Q: What does r²SCAN give for tetragonal Pd$_{5}$HgSe (palladium mercury selenide) in P4/mmm (structure optimized with r2SCAN)?
A: The (ρ₀λ)_a, constant mean free path is 26.3 ×10⁻¹⁶ Ω m², the ρλ along the c axis at constant λ is 27.1 ×10⁻¹⁶ Ω m² and the constant-mean-free-path ρλ (harmonic mean over the three principal axes) is 26.5 ×10⁻¹⁶ Ω m².